[ωB97X-D3(BJ)] intermediate species in the vapor-phase ligand exchange of Ga(CH3)3 with BH3 producing GaH(CH3)2 and BH2CH3, spin singlet, original and newly formed bonds coexisting: separation of the boron and carbon atoms between which the reaction forms a bond = 1.68 angstrom, Mayer bond order of the B–C bond formed in the reaction = 0.88
[optB88-vdW//rev-vdW-DF2] CH adlayer on the Al/Sc-terminated Al3Sc(111) surface, slab cell with a surface area of 1.16 nm² (remark: not checked against measurements; the surface itself rearranges; lies above a mixture of thinner and denser layers in rev-vdW-DF2): adlayer formation energy per adsorbate at 6.9/nm², with gaseous CH4 and H2 as reference states = 1.12 eV
[B2GP-PLYP-D3(BJ)//ωB97X-D3(BJ)] dissociation of GeF(OH)2 into Ge(OH)2 and F in the gas phase (remark: not checked against measurements): D_0 = 3.10 eV
[DFT (r2SCAN)] amorphous InGaZnO4 quenched at 3 K/ps, Zn atom (bonded to 5 O; 2.39 Å from the defect) at interstitial H (charge +1; as a hydroxyl; nearest metals Zn at 2.4 Å, Zn at 2.5 Å, In at 2.7 Å, Ga at 2.7 Å and Zn at 2.8 Å) (remark: such values missed their lab check; a learned potential made the glass; includes a lasting rearrangement of the glass): ⁶⁷Zn quadrupole coupling constant (C_Q) = -25.2 MHz, electric-field-gradient (EFG) asymmetry η = 0.28
[scalar-relativistic r²SCAN] neutral Ne atom interacting with a neutral Tc atom in vacuum, unrestricted formalism, lowest electronic state obtained: net number of unpaired electrons at 0.5 Å = 3, net number of unpaired electrons at 0.6 Å = 1, net number of unpaired electrons at 0.7 Å = 1, net number of unpaired electrons at 0.8 Å = 1, net number of unpaired electrons at 0.9 Å = 1, net number of unpaired electrons at 1 Å = 1
[r²SCAN+rVV10] SiMe3(NMe2) adsorbed on fluorinated rutile SnO2(110), with 4.7 terminal F and 4.7 bridging F per nm², coverage 0.78 × 10¹⁴ cm⁻², molecular state (remark: the gap nearly closes, so it's sensitive to the cell and method; at best metastable, as a reacted form is lower in r2SCAN+rVV10): adsorbate charge state from Bader charge analysis (net charge, electron gain negative) = 0.96 e, VL shift upon adsorption = -3.20 eV, adsorbate magnetic moment, Hirshfeld spin analysis, magnitude = 0.98 μ_B
[DFT-PBEsol] t-ZrO2:Ca (P42/nmc) with 3.12% Ca on the cation sublattice and 1.56% charge-compensating V_O on the O sublattice, zero stress, one Zr31CaO63 special quasirandom structure (SQS) (remark: the same calculation in r2SCAN+rVV10 missed its lab check): energy referenced to the polar Pca21 structure = 13.6 meV per formula unit
[ωB97M-V/SMD//B3LYP-D4 with no outer waters] the aqueous conversion of [In(C2H8N2)(OH)(H2O)3]²⁺ (octahedral, singlet, ligand bound by 2 amine N) to [In(C2H8N2)(OH)(H2O)2]²⁺ (trigonal bipyramidal, singlet, ligand bound by 2 amine N), balanced by liquid water; ligand, in any protonation state: ethylenediamine (remark: not checked against measurements): standard Gibbs free energy change at 25 °C = 20.8 kJ mol⁻¹